Relaxed structures from a DFT study of these cases:
- a Si dangling bond (backed by two Si and one O) with added F near the interface of Hf0.5Zr0.5O2/SiO2 on Si(001)
- a Si dangling bond (backed by two Si and one O) near the interface of Hf0.5Zr0.5O2/SiO2 on Si(001)

They can include metastable forms and reference structures, such as a clean host or a free molecule. Learned potentials proposed many of the starting structures, and made any amorphous part.

A periodic cell (FH4Hf17O130Si122Zr16, charge -1), relaxed in HSE06:
290
Lattice="10.8885 0 0 0 10.8885 0 1.0861 -0.355 38.0228" pbc="T T T"
O 2.861 2.724 0.128
O 8.325 8.106 0.19
Si 4.036 3.848 0.298
Si 9.464 9.263 0.273
Si 1.606 1.724 0.422
Si 2.012 7.054 0.382
Si 4.113 9.383 0.422
Si 7.209 6.97 0.511
Si 7.509 1.797 0.584
Si 9.177 3.571 0.617
Si 0.246 8.14 1.542
Si 2.844 0.051 1.614
Si 8.479 0.013 1.714
Si 5.676 2.779 1.668
Si 3.03 5.462 1.724
Si 0.11 2.764 1.845
Si 8.314 5.381 1.808
Si 5.636 8.191 1.75
Si 4.27 1.383 2.986
Si 9.786 6.797 3.001
Si 1.539 9.528 2.983
Si 1.57 4.15 3.073
Si 4.347 6.799 3.138
Si 7.041 9.564 3.053
Si 9.79 1.291 3.179
Si 6.933 4.101 3.172
Si 5.635 0.027 4.377
Si 2.918 2.724 4.392
Si 8.361 2.701 4.447
Si 0.221 5.491 4.432
Si 2.916 8.192 4.392
Si 8.418 8.172 4.381
Si 5.649 5.465 4.548
Si 0.266 10.831 4.46
Si 1.589 1.354 5.812
Si 6.972 1.364 5.784
Si 4.249 4.077 5.801
Si 9.736 4.112 5.776
Si 1.574 6.834 5.785
Si 7.064 6.84 5.805
Si 4.305 9.543 5.766
Si 9.753 9.511 5.805
Si 8.338 -0.001 7.115
Si 5.641 2.74 7.142
Si 0.216 2.77 7.136
Si 2.925 5.475 7.139
Si 5.668 8.185 7.143
F 0.221 0.044 7.181
Si 2.987 0.015 7.166
Si 8.388 5.453 7.169
Si 0.212 8.136 7.167
Si 9.744 1.343 8.464
Si 4.333 1.381 8.529
Si 1.565 4.136 8.498
Si 7.006 4.082 8.507
Si 4.298 6.814 8.501
Si 9.75 6.799 8.543
Si 1.56 9.546 8.498
Si 7.019 9.551 8.509
Si 8.361 2.696 9.844
Si 2.952 2.782 9.835
Si 5.699 0.028 9.887
Si 11.056 -0.022 9.877
Si 5.652 5.447 9.86
Si 11.103 5.448 9.903
Si 2.948 8.189 9.855
Si 8.377 8.187 9.878
Si 1.566 1.384 11.095
Si 9.68 4.083 11.197
Si 1.596 6.828 11.228
Si 6.994 6.823 11.219
Si 4.354 9.532 11.205
Si 7.035 1.37 11.295
Si 4.317 4.105 11.271
Si 9.707 9.539 11.296
Si 2.978 0.09 12.413
Si 11.062 2.665 12.443
Si 2.969 5.516 12.611
Si 8.346 5.471 12.572
Si 5.688 8.186 12.636
Si 11.115 8.172 12.593
Si 8.327 -0.033 12.71
Si 5.677 2.732 12.662
Si 1.532 4.047 13.72
Si 1.672 9.613 13.755
Si 4.285 1.316 13.944
Si 9.787 1.331 13.939
Si 9.732 6.819 13.941
Si 7.018 4.132 14.023
Si 4.262 6.922 14.053
Si 7.004 9.484 14.163
Si 2.625 2.519 15.07
Si 10.933 5.184 15.074
Si 0.565 0.194 15.169
Si 8.726 2.98 15.19
Si 3.286 8.779 15.221
Si 5.099 10.4 15.244
Si 5.864 5.773 15.316
Si 8.242 7.853 15.468
O 1.569 1.399 15.623
O 9.842 4.089 15.691
O 7.065 6.772 15.79
H 0.822 5.808 16.168
O 3.051 3.33 16.42
O 8.163 2.222 16.531
O 11.214 10.265 16.58
H 5.372 -0.071 16.65
O 5.135 5.402 16.732
O 2.505 8.667 16.702
O 8.912 8.113 16.965
Si 1.3 9.378 17.538
Si 7.864 2.739 18.026
Si 2.586 3.399 17.959
O 6.472 3.558 17.963
O 10.039 5.944 18.018
O 1.068 4.004 18.096
Si 5.31 4.663 18.14
Si 9.796 7.536 18.199
O 11.235 8.27 18.236
O 9.223 3.504 18.518
O 2.656 1.926 18.597
O 3.821 4.225 18.644
Si 10.502 4.521 18.647
O 1.976 10.274 18.711
O 7.487 1.52 18.995
O 5.921 5.596 19.322
Si 2.06 0.774 19.535
O 9.029 7.777 19.645
O 11.442 1.263 19.918
O 6.65 10.112 20.009
O 10.72 4.757 20.228
Si 7.527 0.575 20.285
O 9.114 0.263 20.502
Si 6.367 5.227 20.832
O 2.925 0.618 20.889
Si 10.384 1.04 21.089
O 7.816 4.59 21.123
Si 9.206 8.018 21.238
Hf 5.997 8.825 21.326
O 5.279 4.192 21.482
O 6.352 6.698 21.535
O 10.374 8.973 21.629
O 7.062 1.244 21.672
O 3.257 5.792 21.721
Zr 9.722 4.493 21.834
O 10.032 2.428 21.922
O 4.151 8.267 21.945
O 7.858 8.592 22.049
O 9.333 6.616 22.101
O 2.852 3.182 22.212
Si 3.89 4.399 22.242
O 1.558 7.72 22.203
O 11.04 0.304 22.379
Si 3.023 7.216 22.428
O 5.433 10.278 22.622
Hf 3.131 1.072 22.794
O 11.281 4.811 23.189
Zr 0.696 9.256 23.165
O 2.593 9.999 23.317
Zr 7.585 6.659 23.364
Hf 6.581 0.881 23.565
O 4.881 1.946 23.606
O 1.59 1.849 23.765
O 3.843 4.622 23.899
O 6.466 5.042 23.872
Hf 10.436 1.577 23.982
O 8.409 2.004 24.042
O 8.853 4.9 23.979
O 3.345 7.23 24.098
O 5.879 7.632 24.105
Hf 1.846 3.854 24.223
Zr 4.443 9.225 24.172
O 11.47 7.857 24.722
O 10.629 -0.226 24.795
Zr 10.425 6.049 24.78
O 8.721 7.469 24.833
O 6.241 10.187 24.941
Hf 5.039 5.948 25.042
O 3.712 0.345 25.132
Zr 7.507 3.643 25.072
O 11.002 3.088 25.309
O 1.385 5.505 25.498
O 6.57 1.713 25.565
Zr 4.535 2.215 25.768
O 2.705 3.033 25.948
O 5.584 4.044 25.983
Hf 2.15 7.339 26.069
O 3.702 8.791 26.083
O 6.704 6.29 26.379
O 3.759 6.063 26.568
O 8.625 9.772 26.586
O 9.789 6.019 26.658
Zr 6.83 -0.231 26.812
Hf 8.305 7.597 26.841
Hf 10.536 10.46 26.843
O 1.466 0.796 26.922
O 1.272 9.141 26.936
O 7.987 3.768 26.969
Zr 3.026 10.488 26.975
O 9.942 1.486 27.122
Hf 0.931 2.734 27.215
O 4.712 0.912 27.399
O 6.524 8.824 27.624
Zr 6.5 4.942 27.951
O 1.902 6.896 28.109
O 9.963 7.935 28.104
O 7.275 1.163 28.231
O 10.391 3.94 28.26
O 2.247 3.782 28.388
Hf 8.877 2.526 28.459
O 4.914 3.682 28.514
Zr 3.357 5.49 28.562
O 8.025 6.19 28.603
Hf 9.958 5.88 28.822
O 5.207 6.421 28.911
O 10.616 10.346 28.931
O 2.771 9.723 28.957
Zr 11.708 8.528 29.056
Zr 5.609 1.905 29.267
O 0.915 1.882 29.431
O 7.299 3.482 29.477
Hf 5.776 8.349 29.461
O 5.412 10.483 29.702
O 3.739 1.518 29.956
O 11.073 6.944 30.188
O 9.257 1.886 30.338
Hf 2.356 2.975 30.279
O 2.904 5.103 30.442
O 7.38 8.222 30.455
Hf 3.62 10.38 30.594
Zr 10.886 0.5 30.659
O 9.552 4.674 30.817
O 4.426 8.495 30.97
O 0.887 9.37 30.967
O 5.843 2.526 31.323
Zr 7.921 3.264 31.489
O 1.97 0.864 31.671
O 1.057 3.698 31.724
Si 10.583 4.511 32.039
Si 7.721 8.426 32.018
O 3.502 3.386 32.141
O 7.084 4.96 32.167
Hf 11.169 7.875 32.233
O 2.408 7.223 32.333
O 9.181 7.867 32.267
O 9.884 0.134 32.366
O 7.48 9.974 32.385
Si 4.83 2.612 32.6
Zr 2.518 5.194 32.556
O 7.808 1.722 32.7
O 11.237 5.825 32.694
O 6.522 7.618 32.849
O 3.221 9.854 32.764
Si 8.412 0.267 33.012
O 4.267 1.125 32.957
O 4.752 5.978 33.039
Hf 4.068 7.968 33.041
Si 2.756 0.488 33.067
O 9.78 3.607 33.153
Si 6.396 5.969 33.192
O 5.43 3.326 33.932
O 11.186 8.727 34.015
O 1.932 0.794 34.382
O 2.451 5.246 34.499
O 8.252 0.085 34.627
O 7.202 5.859 34.599
Si 9.996 3.447 34.818
O 3.424 7.652 34.889
O 11.52 2.889 35.151
O 8.799 2.513 35.318
O 9.271 7.468 35.324
O 3.488 2.546 35.398
O 9.639 4.918 35.364
Si 1.964 1.955 35.531
Si 5.113 2.807 35.468
Si 2.459 6.494 35.535
Si 10.758 8.154 35.457
Si 7.814 1.26 35.65
O 6.204 1.586 35.588
Si 8.496 6.07 35.575
O 11.838 7.006 35.803
O 5.442 3.806 36.706
O 10.808 9.231 36.691
O 1.885 1.26 36.983
O 2.888 5.919 36.983
O 8.156 0.814 37.145
O 7.877 6.004 37.066
H 5.85 9.584 37.227
H 10.712 3.631 37.294
O 4.108 7.905 37.964

A periodic cell (FH4Hf17O130Si122Zr16, net moment 1 μB), relaxed in HSE06:
290
Lattice="10.8885 0 0 0 10.8885 0 1.0861 -0.355 38.0228" pbc="T T T"
O 2.849 2.738 0.142
O 8.317 8.135 0.199
Si 4.024 3.864 0.281
Si 9.458 9.29 0.252
Si 1.586 1.744 0.408
Si 2.008 7.07 0.372
Si 4.105 9.405 0.422
Si 7.203 6.992 0.49
Si 7.505 1.817 0.574
Si 9.174 3.59 0.615
Si 0.244 8.179 1.525
Si 2.809 0.066 1.599
Si 5.667 2.801 1.649
Si 8.481 0.035 1.71
Si 3.027 5.476 1.715
Si 5.634 8.208 1.742
Si 8.307 5.407 1.791
Si 0.101 2.78 1.85
Si 4.24 1.4 2.942
Si 9.783 6.836 2.966
Si 1.529 9.547 2.997
Si 7.031 9.591 3.04
Si 6.923 4.127 3.148
Si 1.556 4.179 3.065
Si 4.343 6.815 3.127
Si 9.781 1.311 3.186
Si 5.582 0.043 4.327
Si 8.345 2.728 4.418
Si 2.926 2.756 4.366
Si 0.209 5.541 4.4
Si 2.913 8.204 4.384
Si 8.409 8.187 4.357
Si 0.257 -0.034 4.489
Si 5.648 5.485 4.538
Si 6.915 1.39 5.7
Si 9.731 4.145 5.723
Si 1.62 1.378 5.785
Si 4.245 4.095 5.8
Si 1.563 6.865 5.778
Si 7.07 6.859 5.803
Si 9.739 9.514 5.791
Si 4.289 9.558 5.758
Si 8.268 0.008 6.989
Si 0.245 2.814 7.044
Si 5.639 2.747 7.127
Si 2.91 5.488 7.132
Si 5.679 8.213 7.137
Si 2.969 0.03 7.168
Si 8.399 5.461 7.156
Si 0.205 8.171 7.174
Si 9.292 1.813 8.042
Si 4.339 1.387 8.525
Si 1.574 4.121 8.494
Si 6.98 4.121 8.491
Si 4.322 6.808 8.482
Si 9.756 6.806 8.54
Si 1.672 9.45 8.506
Si 7.056 9.57 8.502
F 10.256 0.528 9.095
Si 2.98 2.785 9.834
Si 5.717 0.032 9.875
Si 8.286 2.785 9.893
Si 11.113 5.442 9.891
Si 5.651 5.466 9.871
Si 3.018 8.136 9.891
Si 8.4 8.183 9.88
Si 0.445 10.602 10.106
Si 1.653 1.388 11.151
Si 9.709 4.083 11.211
Si 1.619 6.789 11.239
Si 7.019 6.82 11.229
Si 4.401 9.529 11.217
Si 7.052 1.346 11.311
Si 4.345 4.094 11.286
Si 9.743 9.426 11.382
Si 11.071 2.635 12.449
Si 3.042 0.069 12.463
Si 2.997 5.491 12.627
Si 8.371 5.462 12.588
Si 8.365 -0.058 12.718
Si 5.703 2.714 12.681
Si 11.164 8.092 12.665
Si 5.718 8.172 12.65
Si 1.55 4.019 13.721
Si 1.71 9.587 13.776
Si 4.329 1.306 13.994
Si 9.807 1.305 13.953
Si 7.043 4.121 14.038
Si 9.752 6.77 13.993
Si 4.283 6.912 14.065
Si 7.035 9.463 14.173
Si 2.641 2.503 15.089
Si 10.959 5.136 15.106
Si 0.586 0.164 15.181
Si 8.74 2.947 15.21
Si 5.876 5.759 15.333
Si 3.319 8.766 15.254
Si 5.142 10.383 15.28
Si 8.263 7.836 15.495
O 1.588 1.374 15.616
O 9.876 4.032 15.705
O 7.075 6.764 15.795
H 0.868 5.756 16.185
O 3.039 3.33 16.427
O 8.167 2.187 16.537
O 11.234 10.233 16.581
H 5.439 -0.101 16.683
O 5.13 5.396 16.735
O 2.529 8.649 16.719
O 8.928 8.107 16.978
Si 1.317 9.357 17.561
O 6.474 3.55 17.923
Si 7.86 2.723 18.032
Si 2.584 3.387 17.977
O 10.044 5.926 18.003
O 1.067 3.989 18.106
Si 5.314 4.649 18.146
Si 9.808 7.516 18.217
O 11.252 8.243 18.241
O 9.22 3.491 18.51
O 2.66 1.907 18.592
O 3.825 4.212 18.646
Si 10.498 4.507 18.66
O 1.986 10.264 18.719
O 7.463 1.517 19.002
O 5.935 5.575 19.32
Si 2.066 0.765 19.551
O 9.036 7.758 19.649
O 11.447 1.254 19.92
O 6.649 10.101 20.008
O 10.71 4.756 20.232
Si 7.524 0.564 20.291
O 9.117 0.264 20.479
Si 6.369 5.221 20.84
O 2.933 0.612 20.897
Si 10.382 1.035 21.088
O 7.816 4.581 21.125
Si 9.207 8.012 21.245
Hf 5.993 8.823 21.338
O 5.277 4.188 21.482
O 6.354 6.696 21.53
O 10.379 8.971 21.615
O 7.07 1.23 21.679
O 3.255 5.786 21.722
Zr 9.718 4.486 21.85
O 10.029 2.425 21.916
O 4.146 8.262 21.937
O 9.333 6.612 22.106
O 7.861 8.591 22.05
O 2.852 3.175 22.214
Si 3.889 4.394 22.247
O 1.555 7.714 22.202
O 11.028 0.298 22.38
Si 3.02 7.212 22.427
O 5.424 10.281 22.625
Hf 3.134 1.069 22.81
O 11.279 4.809 23.19
Zr 0.693 9.25 23.164
O 2.587 9.993 23.317
Zr 7.583 6.661 23.37
Hf 6.58 0.878 23.574
O 4.885 1.951 23.61
O 1.585 1.845 23.765
O 3.841 4.619 23.902
O 6.463 5.043 23.872
Hf 10.432 1.573 23.985
O 8.406 2.006 24.042
O 8.851 4.898 23.978
O 3.344 7.229 24.097
O 5.876 7.635 24.098
Hf 1.843 3.851 24.226
Zr 4.437 9.224 24.175
O 11.466 7.853 24.721
O 10.624 -0.229 24.795
Zr 10.423 6.047 24.784
O 8.72 7.469 24.835
O 6.234 10.186 24.945
Hf 5.036 5.949 25.042
O 3.705 0.35 25.122
Zr 7.504 3.642 25.073
O 10.997 3.089 25.309
O 1.383 5.503 25.5
O 6.569 1.712 25.57
Zr 4.533 2.22 25.77
O 2.701 3.032 25.95
O 5.581 4.046 25.983
Hf 2.146 7.339 26.069
O 3.697 8.793 26.082
O 6.699 6.292 26.377
O 3.757 6.065 26.569
O 8.618 9.773 26.586
O 9.785 6.018 26.66
Zr 6.823 -0.232 26.817
Hf 8.299 7.6 26.842
Hf 10.528 10.461 26.843
O 1.458 0.798 26.922
O 1.266 9.142 26.934
O 7.982 3.77 26.97
Zr 3.018 10.492 26.971
O 9.934 1.488 27.121
Hf 0.924 2.736 27.215
O 4.704 0.913 27.397
O 6.52 8.821 27.625
Zr 6.494 4.945 27.95
O 1.895 6.896 28.109
O 9.959 7.937 28.102
O 7.268 1.163 28.235
O 10.384 3.94 28.262
O 2.24 3.783 28.39
Hf 8.87 2.527 28.456
O 4.907 3.682 28.511
Zr 3.351 5.491 28.561
O 8.019 6.193 28.603
Hf 9.952 5.882 28.82
O 5.201 6.42 28.913
O 10.609 10.348 28.931
O 2.765 9.724 28.95
Zr 11.704 8.532 29.051
Zr 5.601 1.906 29.264
O 0.908 1.883 29.433
O 7.291 3.483 29.477
Hf 5.772 8.35 29.46
O 5.401 10.481 29.697
O 3.733 1.519 29.959
O 11.065 6.95 30.19
O 9.248 1.889 30.34
Hf 2.349 2.976 30.279
O 2.896 5.107 30.445
O 7.376 8.231 30.455
Hf 3.609 10.379 30.588
Zr 10.878 0.503 30.656
O 9.544 4.677 30.817
O 4.418 8.496 30.971
O 0.889 9.375 30.964
O 5.839 2.524 31.324
Zr 7.914 3.266 31.483
O 1.964 0.869 31.673
O 1.051 3.702 31.727
Si 10.577 4.517 32.036
Si 7.715 8.434 32.018
O 3.496 3.39 32.143
O 7.077 4.963 32.165
Hf 11.162 7.878 32.219
O 2.401 7.227 32.334
O 9.174 7.876 32.274
O 9.879 0.136 32.368
O 7.47 9.981 32.392
Zr 2.511 5.199 32.55
Si 4.824 2.615 32.596
O 7.804 1.732 32.711
O 11.23 5.83 32.694
O 6.514 7.623 32.846
O 3.217 9.859 32.766
Si 8.407 0.273 33.011
O 4.261 1.134 32.972
O 4.744 5.981 33.042
Hf 4.063 7.974 33.032
Si 2.751 0.492 33.066
O 9.774 3.615 33.155
Si 6.389 5.975 33.184
O 5.425 3.331 33.93
O 11.19 8.733 34.008
O 1.926 0.801 34.384
O 2.438 5.253 34.503
O 8.251 0.094 34.631
O 7.199 5.867 34.593
Si 9.989 3.459 34.813
O 3.421 7.661 34.893
O 11.513 2.902 35.156
O 8.798 2.526 35.333
O 9.269 7.481 35.327
O 3.483 2.552 35.411
O 9.636 4.927 35.372
Si 10.757 8.167 35.444
Si 1.955 1.967 35.52
Si 5.107 2.814 35.458
Si 2.452 6.506 35.526
Si 7.812 1.27 35.645
O 6.202 1.599 35.603
Si 8.493 6.081 35.56
O 11.836 7.027 35.822
O 5.429 3.82 36.7
O 10.797 9.254 36.679
O 1.864 1.281 36.983
O 2.88 5.933 36.985
O 8.155 0.821 37.147
O 7.87 6.025 37.056
H 5.842 9.622 37.236
H 10.737 3.646 37.302
O 4.115 7.914 37.97

A periodic cell (FH4Hf17O130Si122Zr16, net moment 1 μB), relaxed in HSE06:
290
Lattice="10.8885 0 0 0 10.8885 0 1.0861 -0.355 38.0228" pbc="T T T"
O 2.862 2.728 0.154
O 8.337 8.122 0.208
Si 4.038 3.853 0.285
Si 9.478 9.276 0.257
Si 1.604 1.727 0.413
Si 2.022 7.061 0.373
Si 4.122 9.398 0.422
Si 7.221 6.981 0.494
Si 7.518 1.806 0.577
Si 9.187 3.581 0.617
Si 0.259 8.159 1.543
Si 2.84 0.058 1.618
Si 8.499 0.025 1.712
Si 5.681 2.79 1.662
Si 3.04 5.466 1.719
Si 5.652 8.201 1.742
Si 0.113 2.763 1.849
Si 8.323 5.395 1.802
Si 4.276 1.386 2.974
Si 9.8 6.807 2.989
Si 1.543 9.54 2.999
Si 7.053 9.579 3.039
Si 1.572 4.156 3.059
Si 4.361 6.808 3.12
Si 9.796 1.301 3.192
Si 6.937 4.118 3.157
Si 5.644 0.037 4.367
Si 2.936 2.744 4.384
Si 8.356 2.716 4.437
Si 0.228 5.495 4.424
Si 2.928 8.19 4.382
Si 8.425 8.18 4.371
Si 5.657 5.478 4.543
Si 0.266 10.84 4.497
Si 4.311 9.549 5.739
Si 1.615 1.377 5.794
Si 6.98 1.37 5.767
Si 4.262 4.089 5.805
Si 9.744 4.111 5.755
Si 1.583 6.839 5.766
Si 7.075 6.849 5.806
Si 9.751 9.505 5.798
Si 8.362 0.033 7.116
Si 5.649 2.74 7.142
Si 0.228 2.77 7.126
Si 2.923 5.479 7.14
Si 5.67 8.204 7.146
Si 3.001 0.029 7.15
Si 8.409 5.455 7.173
Si 0.249 8.158 7.166
Si 4.328 1.398 8.53
Si 9.712 1.45 8.461
Si 1.583 4.123 8.499
Si 6.998 4.1 8.498
Si 4.312 6.809 8.491
Si 9.756 6.809 8.542
Si 1.667 9.526 8.481
Si 7.029 9.556 8.509
F 9.871 9.65 8.691
Si 10.943 10.756 9.72
Si 5.693 0.028 9.883
Si 8.343 2.741 9.871
Si 2.93 2.757 9.866
Si 5.64 5.439 9.879
Si 11.105 5.442 9.896
Si 2.988 8.179 9.876
Si 8.368 8.178 9.922
Si 1.497 1.303 11.001
Si 9.692 4.093 11.213
Si 1.585 6.834 11.221
Si 6.977 6.81 11.23
Si 4.364 9.54 11.222
Si 7.036 1.358 11.295
Si 4.304 4.093 11.271
Si 9.689 9.535 11.36
Si 2.941 0.101 12.397
Si 11.073 2.627 12.422
Si 2.961 5.516 12.612
Si 8.336 5.464 12.598
Si 11.112 8.167 12.625
Si 5.675 2.727 12.666
Si 5.684 8.179 12.662
Si 8.315 -0.034 12.752
Si 1.519 4.034 13.699
Si 1.678 9.606 13.759
Si 4.27 1.306 13.928
Si 9.79 1.331 13.939
Si 7.013 4.117 14.037
Si 9.729 6.808 13.956
Si 4.247 6.921 14.062
Si 6.99 9.483 14.188
Si 2.619 2.524 15.071
Si 10.935 5.169 15.081
Si 0.565 0.187 15.179
Si 8.729 2.966 15.211
Si 3.278 8.777 15.243
Si 5.852 5.766 15.331
Si 5.082 10.406 15.258
Si 8.239 7.847 15.489
O 1.567 1.398 15.609
O 9.843 4.079 15.692
O 7.06 6.764 15.78
H 0.844 5.788 16.161
O 3.04 3.336 16.413
O 8.172 2.2 16.541
O 11.214 10.26 16.583
H 5.354 -0.044 16.656
O 5.119 5.409 16.74
O 2.494 8.659 16.71
O 8.906 8.105 16.976
Si 1.293 9.374 17.557
O 6.476 3.563 17.922
Si 7.861 2.735 18.034
Si 2.582 3.393 17.962
O 10.042 5.938 18.007
O 1.065 4 18.092
Si 5.31 4.656 18.146
Si 9.791 7.525 18.215
O 11.226 8.266 18.241
O 9.221 3.502 18.512
O 2.653 1.912 18.579
O 3.822 4.211 18.641
Si 10.501 4.517 18.656
O 1.974 10.272 18.717
O 7.463 1.53 19.005
O 5.927 5.582 19.323
Si 2.063 0.775 19.543
O 9.021 7.763 19.65
O 11.446 1.268 19.92
O 6.651 10.108 20.008
O 10.718 4.76 20.23
Si 7.525 0.571 20.29
O 9.117 0.27 20.479
Si 6.371 5.223 20.84
O 2.934 0.621 20.888
Si 10.383 1.041 21.087
O 7.82 4.584 21.119
Si 9.205 8.015 21.246
Hf 5.997 8.826 21.335
O 5.282 4.189 21.484
O 6.359 6.697 21.532
O 10.38 8.97 21.615
O 7.071 1.235 21.68
O 3.26 5.788 21.722
Zr 9.722 4.49 21.845
O 10.031 2.429 21.919
O 4.151 8.263 21.94
O 9.333 6.615 22.106
O 7.861 8.595 22.055
O 2.855 3.178 22.213
Si 3.893 4.396 22.247
O 1.559 7.716 22.2
O 11.031 0.3 22.377
Si 3.024 7.213 22.427
O 5.428 10.281 22.625
Hf 3.137 1.07 22.802
O 11.283 4.81 23.189
Zr 0.696 9.252 23.162
O 2.59 9.996 23.313
Zr 7.585 6.661 23.371
Hf 6.583 0.878 23.573
O 4.885 1.948 23.61
O 1.589 1.845 23.762
O 3.844 4.62 23.902
O 6.467 5.042 23.873
Hf 10.436 1.573 23.983
O 8.41 2.004 24.044
O 8.855 4.898 23.978
O 3.346 7.229 24.097
O 5.879 7.633 24.103
Hf 1.847 3.851 24.223
Zr 4.441 9.224 24.174
O 11.471 7.853 24.719
O 10.631 -0.229 24.794
Zr 10.427 6.047 24.783
O 8.725 7.468 24.837
O 6.24 10.184 24.945
Hf 5.04 5.947 25.043
O 3.711 0.345 25.126
Zr 7.508 3.641 25.073
O 11.003 3.087 25.309
O 1.387 5.502 25.5
O 6.572 1.711 25.569
Zr 4.537 2.217 25.769
O 2.705 3.031 25.949
O 5.585 4.044 25.985
Hf 2.15 7.338 26.068
O 3.702 8.79 26.083
O 6.705 6.288 26.379
O 3.76 6.063 26.57
O 8.625 9.771 26.586
O 9.791 6.016 26.661
Zr 6.83 -0.235 26.815
Hf 8.305 7.597 26.843
Hf 10.535 10.46 26.841
O 1.465 0.796 26.924
O 1.271 9.139 26.935
O 7.988 3.766 26.971
Zr 3.025 10.489 26.972
O 9.942 1.486 27.121
Hf 0.931 2.734 27.213
O 4.71 0.912 27.399
O 6.528 8.818 27.625
Zr 6.5 4.941 27.951
O 1.898 6.892 28.109
O 9.964 7.933 28.105
O 7.275 1.159 28.234
O 10.391 3.937 28.263
O 2.247 3.78 28.391
Hf 8.877 2.524 28.456
O 4.913 3.68 28.516
Zr 3.356 5.489 28.56
O 8.026 6.188 28.605
Hf 9.959 5.878 28.819
O 5.207 6.418 28.914
O 10.616 10.345 28.931
O 2.771 9.719 28.952
Zr 11.71 8.528 29.051
Zr 5.608 1.903 29.263
O 0.916 1.88 29.436
O 7.298 3.478 29.478
Hf 5.782 8.346 29.46
O 5.408 10.475 29.697
O 3.741 1.514 29.962
O 11.071 6.946 30.192
O 9.254 1.883 30.34
Hf 2.359 2.972 30.278
O 2.904 5.103 30.446
O 7.386 8.227 30.458
Hf 3.618 10.373 30.588
Zr 10.886 0.498 30.656
O 9.553 4.669 30.823
O 4.429 8.49 30.973
O 0.896 9.37 30.965
O 5.849 2.516 31.326
Zr 7.923 3.259 31.483
O 1.973 0.862 31.676
O 1.063 3.696 31.729
Si 10.588 4.509 32.04
Si 7.725 8.43 32.02
O 3.508 3.386 32.143
O 7.089 4.956 32.17
Hf 11.171 7.871 32.22
O 2.412 7.222 32.336
O 9.184 7.871 32.278
O 9.889 0.132 32.371
O 7.481 9.976 32.396
Zr 2.522 5.193 32.549
Si 4.834 2.609 32.597
O 7.816 1.727 32.716
O 11.241 5.823 32.696
O 6.526 7.618 32.849
O 3.229 9.853 32.768
Si 8.418 0.268 33.014
O 4.27 1.129 32.976
O 4.757 5.976 33.044
Hf 4.075 7.968 33.032
Si 2.761 0.486 33.067
O 9.791 3.606 33.161
Si 6.401 5.969 33.187
O 5.435 3.325 33.932
O 11.203 8.724 34.011
O 1.938 0.792 34.386
O 2.452 5.244 34.504
O 8.264 0.087 34.634
O 7.212 5.861 34.597
Si 10.004 3.45 34.818
O 3.434 7.655 34.895
O 11.526 2.891 35.167
O 8.812 2.518 35.34
O 9.283 7.473 35.334
O 3.496 2.543 35.419
O 9.65 4.919 35.376
Si 10.772 8.156 35.446
Si 1.969 1.955 35.525
Si 5.12 2.805 35.46
Si 2.467 6.497 35.526
Si 7.825 1.263 35.648
O 6.215 1.591 35.604
Si 8.507 6.073 35.563
O 11.85 7.015 35.823
O 5.443 3.808 36.705
O 10.817 9.24 36.685
O 1.886 1.262 36.986
O 2.897 5.926 36.986
O 7.886 6.014 37.061
O 8.164 0.814 37.151
H 5.852 9.613 37.232
H 10.744 3.644 37.305
O 4.124 7.911 37.979
